At the HSEsol level, the (100) surface of Ti2CuH2 [I4/mmm] (7.8 Å thick) shows a density of states within about 0.2 eV of the Fermi level of 0.363 states/eV per atom.

At the DFT-r2SCAN level, a Ti-for-Hf substitution in HfSb2 [P4/nmm] (substituted fraction x = 1/8) shows a lattice constant a of 4.110 Å, a lattice constant c of 8.533 Å, a mean distance from the doped site to its 9 nearest neighbours of 3.024 Å and a change in volume per atom of -0.804 %.

At the HSEsol level, the (10-10) surface of CaAgBi [P6_3mc] (4.2 Å thick) shows an ionization energy of 4.29 eV.

According to DFT-PBEsol, Mo substituting for In in AgInTe2 [I-42d] (1 in 8) has a net spin moment of the cell of 1.074 μB and a largest spin moment on one atom of 0.735 μB.

At the DFT-PBEsol level, a N-for-O substitution (site 1 of 3) in Sr3Fe2O7 [I4/mmm] (substituted fraction x = 1/28) shows a substitution energy of 4.02 eV.

According to vdW-DF2, a neutral Cu vacancy (next to 4 Ag and 8 Cu) in Ag2Cu3 [P4_2/m] (supercell size: 30 atoms, chemical potential limit: Ag-rich) (remark: doubtful: it includes the strain energy of another functional's geometry) has a formation energy of 0.43 eV.

According to DFT-PBEsol, HfTa3C2 [C2/m] has a density of states within about 0.4 eV of the Fermi level of 0.513 states/eV per atom.

According to DFT-PBEsol, a neutral Ni vacancy (site 4 of 5) in Mn2CoPtNi8 [P2/m] (24-atom host supercell) has a mean outward shift of the defect site's first shell of neighbours of -0.022 Å and a largest shift of a host atom of 0.112 Å.

At the DFT-PBEsol level, Zn substituting for Al (site 1 of 2) in TiPd4Al3 [R-3m] (1 in 12) shows a density of states within about 0.4 eV of the Fermi level of 0.537 states/eV per atom.

According to M08-HX, Ga2AlPAs2 [P3m1] has a theoretical widest gap near the Fermi level of 3.880 eV and a theoretical gap between filled and empty levels of 3.880 eV.

At the DFT-PBEsol level, the (10-10) surface of Ti2Pt3Cu3 [R32] (6.1 Å thick) shows a work function of 4.59 eV.

At the DFT-r2SCAN level, the (11-20) surface of ZrCo2P2 [P-3m1] (7.3 Å thick) shows a density of states within about 0.2 eV of the Fermi level of 0.855 states/eV per atom.

At the MS1 level, a neutral Si vacancy in YAuSi [P-6m2] (36-site supercell, all Δμ = 0 relative to the elemental phases) (remark: doubtful: it includes the strain energy of another functional's geometry) shows a formation energy of 1.78 eV.

At the N12 level, Fr3Ag3Sb2 [R-3m] shows a bulk modulus of 15 GPa.

According to DFT-r2SCAN, ordered Zn0.5Cd0.5As4 [P-1] has a volume of 23.3 Å³/atom.

At the PET-OMat-S (machine-learned potential) level, the neutral Cd self-interstitial in Lu4PtCd [F-43m] (24-site supercell, all Δμ = 0 relative to the elemental phases) shows a formation energy of 1.43 eV.